DFT-r2SCAN run on Si (Fd-3m), ordered substitutional alloy with Se occupying 1/16 of the Si sites, neutral Si15Se cell of symmetry R3m (remark: a metastable form, as the cell has a lower one with no load; good to about 1 Å³) finished: misfit volume per Se solute atom with respect to the pure host = 3.3 Å³
r2SCAN on r2SCAN+rVV10 geometries run on F-substituted 2H-WS2 (P63/mmc, 6.25% of the S sublattice, 2.3×10²¹ dopants/cm³), bulk layered crystal, periodic array of neutral dopants, at the undoped r2SCAN+rVV10 lattice, site symmetry m, no spin-orbit coupling (remark: not checked against measurements; another form is close in energy, and other methods may prefer it; one dopant per cell can't show mixed charge states) finished: ratio of free-carrier concentration in the host bands to dopant concentration = 0.00
DFT-PBEsol run on α-cristobalite SiO2(101) surface with 2.4 trimethylsiloxy and 2.4 OH groups per nm², band of the symmetric C-H stretch of CH3 bonded to Si (5 modes per cell) at the reacting site after the step O-H* + SiMe3(NMe2) → O-SiMe3* + HNMe2, 1.6 nm² cell (remark: not checked against measurements; one of several forms of this termination; the product may have lower forms) finished: IR intensity per cell from the dynamic dipole normal to the surface = 6.4 km/mol
harmonic transition-state theory on rev-vdW-DF2 run on the reaction IrCl(CO)3* → Ir(CO)3* + Cl* on Ir(111) precovered with 21.3 B per nm², 1.03 nm² cell (remark: this method missed its lab check on clean surfaces' barriers; the surface itself rearranges; an adsorbed state may be short-lived; the layer rearranges into a higher form than its reference, and a lower one may exist; the search may have missed a lower arrangement of the layer; no saddle, as the path falls straight to the products; may be too fast, as any rise to the separated fragments isn't counted) finished: log10(kf/s⁻¹) at 200 °C = 12.4, log10(kf/s⁻¹) at 300 °C = 12.6, log10(kf/s⁻¹) at 400 °C = 12.7
LDA on r2SCAN+rVV10 geometries run on free-standing (101) slab of tetragonal (P42/nmc) Hf0.5Zr0.5O2 with 5 cation layers, indexed on a 3.6 × 3.6 × 5.2 Å cell, Hf and Zr in alternate planes, with 4 H2O taken up on each face per 45 Å² cell (remark: the same calculation in r2SCAN+rVV10 missed its lab check; the bare film is only metastable; it may have no barrier to the lower form; only metastable) finished: E_ads per H2O on the clean slab (negative if exothermic) = -1.480 eV
r2SCAN on r2SCAN+rVV10 geometries run on bare non-crystalline HfO2, C atom (in C2H5O; bonded to 2 H, O and C) of reacted EtOH (split into C2H5O (on Hf) and H (on O)), coverage 0.84 per nm² (remark: one small patch, and a learned potential made the glass; other products may be lower) finished: atoms-in-molecules (AIM) charge on C in the ground state = 0.55 e, Bader charge on C in the core-hole state, including the charge of the hole = -0.54 e, gain in QTAIM electron population of the adsorbate due to the core hole (exaggerates the charge transfer) = 0.16
PBE0-D3(BJ)/SMD//B3LYP-D4 run on NH3-promoted aqueous Ge-Ge hydrolysis in germanium modeled as the Ge(OH)3-GeH3 cluster, 3 further explicit waters, etchant at 1 mol/L, associative path (remark: this method missed its lab check) finished: relative free energy of the product complex (PC) at 25 °C, with the sum of the isolated reactants set to zero = 37.2 kJ/mol
RPBE ΔSCF on r2SCAN+rVV10 geometries run on bare θ-TaN(0001), ending in Ta, C atom (in C4H12NSi; bonded to 3 H and Si, and to Ta of the surface) of reacted SiMe2(NMe2)2 (split into C4H12NSi (on Ta) and C2H6N (on Ta)), coverage 1.12 per nm² (remark: its lab check passed, but had no case like this; the surface is metastable, as it has a lower form; other products may be lower) finished: C 1s BE (vs. EF, one-point calibration to experiment) = 283.83 eV
r2SCAN+rVV10 run on unsupported 6-cation-layer (010) slab cleaved from ferroelectric o-Hf0.5Zr0.5O2 (Pca21), polar axis c, Hf and Zr in alternate planes, 2×1 cell, bare, doped with 2 Gd for Hf and 1 O vacancy per 53 Å² cell, dopants in the outermost cation layer (remark: not checked against measurements) finished: site-averaged gadolinium effective coordination number = 5.0, average Gd bond length = 2.224 angstrom, mean Bader charge qB of gadolinium = 2.06 e, distance between the two closest Gd atoms = 3.56 angstrom, minimum distance between Gd and the oxygen vacancy = 2.07 angstrom, mean bond-vector change far from the dopant atoms = 0.01 angstrom
HISS run on V_Ga–3H near the a-SiO2/a-InGaZnO4 interface, 2.6 Å into the amorphous InGaZnO4 from interface 1 (remark: one site in one model; a metastable level in HSE06; the glass itself may hold the carrier; includes a wider rearrangement of the stack; the same calculation in HSE06 missed its lab check) finished: +2/+1 CTL referenced to the VBM of amorphous InGaZnO4 = 2.81 eV
ωB97M-V//ωB97X-D3(BJ) run on gas-phase dissociation Y(NH2)(NEtMe)2⁺ (rearranged) → Y(NEtMe)2⁺ (rearranged) + NH2 (remark: not checked against measurements) finished: E_diss at 0 K = 2.28 eV
DFT-HSE06 run on monoclinic ZrO2 (P21/c), N on O's site next to Sc on Zr's site, charge -1, spin 1/2, on the O site with 4 Zr at a mean 2.21 Å, about C1 symmetry, nucleus: N with 3 Zr at 2.15 to 2.21 Å and 1 Sc at 2.56 Å, part of the defect and with the most spin (remark: this charge is never the stable one) finished: ¹⁴N HFC principal value Aii (lowest in magnitude) = -19.8 MHz, intermediate-magnitude principal value of the ¹⁴N hyperfine tensor = -20.3 MHz, largest-magnitude principal value of the ¹⁴N hyperfine tensor = 86.7 MHz, core polarisation term of the ¹⁴N isotropic HFCC = -36.4 MHz
RPBE run on silicon diffusing along a symmetric Σ3 (112)[1-10] tilt boundary in FCC copper (remark: the same calculation in r2SCAN missed its lab check) finished: E_seg relative to the most stable bulk Cu site (negative = bound) = -0.16 eV
DFT-HSE06 run on S on N's site with added H near the interface of Al2O3 on GaN(0001), 4.1 Å into the GaN from interface 1, the Ga face, (0001), of GaN against Al2O3 (remark: one site in one model) finished: net magnetic moment (spin only) in charge state 0 = 0.00 μ_B
DFT-r2SCAN run on 4H-SiC, complex formed by Si-site B and Si-site Sc, 4H polytype, charge -1, Cs symmetry, local vibrational mode: the highest of 4, in a phonon gap (remark: its lab check passed, but had no case like this) finished: harmonic vibrational frequency = 711 cm^-1, harmonic LVM frequency for ¹⁰B instead of ¹¹B at the defect B site = 717 cm^-1
HISS run on interstitial O near the interface of orthorhombic Hf0.5Zr0.5O2(100) on amorphous SiO2, 1.6 Å into the orthorhombic Hf0.5Zr0.5O2 from interface 2, bonded to 2 Hf + 1 O + 1 Zr at charge +2, bonded to 1 Hf + 2 Zr at charge -2 (remark: one site in one model; shallow levels aren't counted; includes a wider rearrangement of the stack; the defect moves or rebonds away from this site; its depth differs with its charge) finished: stable charge state with the Fermi level at the VBM of orthorhombic Hf0.5Zr0.5O2 = 2 e, equilibrium defect charge state for EF at the orthorhombic Hf0.5Zr0.5O2 CBM = -2 e